formula; symmetry; case; theory; remark; result
MgSn3O4; Cm; -; r²SCAN+rVV10; -; wavenumber of the lowest-lying optical phonon at the Brillouin zone centre (negative if imaginary) 30.26 cm^-1
In2PSb; P3m1; -; SevenNet-0 (machine-learned potential); -; volume per atom 31.4 Å³ per atom
Sn4SiGe3; P3m1; +3% isotropic strain within the (0001) plane; PBEsol; -; out-of-plane strain normal to (0001) -1.548 %
rock-salt ScSb; Fm-3m; on the lattice of ScBi; PBEsol; -; "average nearest-neighbor distance 2.970 Å; average of the 6 shortest interatomic distances from the Sb site 2.970 Å"
ZrSn2S6; -; isolated sheet, biaxial strain ε_∥ = -0.5%; PBEsol; -; VBM depth below vacuum 6.63 eV
TaMnGa2; Cmmm; -; AM05; -; "electronic DOS in a window of about ±0.2 eV centered on the Fermi energy 0.574 states/eV per atom; spin polarisation in the vicinity of the Fermi level 8.10 %; largest local spin magnetic moment μ_spin 2.601 Bohr magnetons"
Hf3TiAl2C2; P-3m1; P-3m1 order with 17% unlike pairs; r²SCAN+rVV10; doubtful: it includes the strain energy of another functional's geometry; E − E(P3m1 ordering) 0.089 meV per atom
ReMoS4; -; isolated sheet, lattice fixed to that of ReMoSe4; PBEsol; -; vacuum work function 4.41 eV